MgBeTi2V2O8 [C2221] | r²SCAN+U | total magnetic moment per atom 0.00 μ_B/atom
O1-cobalt dioxide | r²SCAN+U+rVV10 | heat of formation -0.81 eV per atom
Ba2Pb2Mn3O10 [Cmce] | r²SCAN+U (remark: the magnetic order is undecided) | highest magnetic moment on any atom 2.55 μB | μ_0M 0.15 T | energy of the lowest non-ferromagnetic order relative to the ferromagnetic state -8 meV per magnetic atom
InNbS2 [P-6m2], (0001) surface | r²SCAN | surface energy γ 0.24 J/m²
zinc gold gallium telluride (Zn₂AuGaTe₄) [I4̄2m], temperature: 300 | Boltzmann equation in PET-MAD, on a structure that the potential relaxed and DFT didn't | average phonon linewidth-to-frequency ratio at 300 K from the Boltzmann transport equation with a machine-learned interatomic potential 10.16 %
Mg₄HgCd₂ZnSb₁₆ [I222], temperature: 600, bands: hse06, carriers: holes, doping: 19 | strained cells' stresses (r²SCAN+rVV10) | longitudinal elastic constant c_l (input to AMSET) 55 GPa
YZr₄C₄O [I4/m] | r²SCAN | V/N 13.4 Å³ per atom
AgCuHgGaS₄ [I4̄] | r²SCAN | bulk modulus B_0 71 GPa
ZrGe₂O₆ [P3̄1m], temperature: 300 | Boltzmann equation in r²SCAN | average κ_L (r2SCAN, 300 K) 17.2 W m-1 K-1 | smallest eigenvalue of the κ_L tensor at 300 K (r2SCAN-BTE) 15.94 W m-1 K-1 | κ_ph anisotropy ratio (max/min, 300 K, r2SCAN-BTE) 1.12 | mean relative phonon linewidth at 300 K (BTE, r2SCAN) 1.20 % | Wigner coherence term as a fraction of the total lattice thermal conductivity at 300 K (r2SCAN, Boltzmann transport) 2.56 %
intermetallic Au₂Cd₃ [P3̄m1] | r²SCAN+rVV10 | V/N 20.8 Å³ per atom
scandium tungsten oxide (Sc₂WO₆) [P4₂/mnm] | r²SCAN | heat of formation -3.20 eV per atom
calcium copper cobalt oxide (CaCu₃Co₄O₁₂) [Im3̄] | r²SCAN | V/N 8.8 Å³ per atom
Sc₄CON₂ [R3̄m] | r²SCAN | D_calc 4.18 g cm⁻³ | ΔE vs. competing phases 52 meV/atom | cohesive energy E_c 6.62 eV per atom | D(E_F) 0.16 per eV per atom
Li₂Ca₄SbAsO₂ [P4/mmm], carriers: both | HSE | smallest HSE06 direct gap between the first and second conduction bands near the band edge (up to 5 eV) 1.31 eV | m_h* in the lightest direction (HSE06) 0.09 m_0 | largest eigenvalue of the HSE06 hole effective mass tensor 0.69 m_0 | assured DOS mass m_d* for holes from HSE06 0.32 m_0 | hole Fermi surface complexity factor (HSE06) 2.0 | assured valence-band Fermi surface complexity factor N_v*K* from HSE06 2.0
Ag₂ZnI₄ (silver tetraiodozincate) [Fd3̄m] | DD-r²SCANH with spin-orbit coupling | calculated band gap 2.54 eV
MnFeNi2B4 [Pmm2], (001) surface | r²SCAN | surface energy γ 2.08 J/m²
AgCuZnSiTe₄ [I4̄] | r²SCAN+rVV10 | bulk modulus B_0 55 GPa
sodium indium sulfide (NaIn₂S₃) [P3̄m1] | r²SCAN | smallest principal plasma frequency ħω_p 1.42 eV | median-to-maximum ratio of the plasma frequencies along the three principal axes 1 | integrated solar absorptance A_sol of an optically flat surface 62 % | T_vis (daylight, 10 nm thick film) 73 % | plasmonic FOM (−Re ε/Im ε) at 633 nm 0.00 | reflectance at 633 nm 15 %
intermetallic PdBi [P6₃/mmc] | r²SCAN, Reuss's bound at 300 K | B_R (300 K, r2SCAN) 93.8 GPa
Sc3SeS3 [Cm] | r²SCAN, from the Fermi surface | average Drude plasma frequency 2.10 eV
cesium potassium palladium carbide (CsKPdC₂) [P3m1] | HSE | calculated E_g^dir 2.48 eV | calculated electronic band gap E_g with SOC included 2.40 eV
AcOI [Imm2] | r²SCAN+rVV10 | V/N 28.4 Å³ per atom
YScO₂S [P3m1] | r²SCAN | D_calc 4.38 g cm⁻³ | ΔE vs. competing phases 41 meV/atom | cohesive energy E_c 6.74 eV per atom
mercury molybdenum oxide (Hg₃MoO₄) [P2/c] | r²SCAN+rVV10 | bulk modulus B_0 46 GPa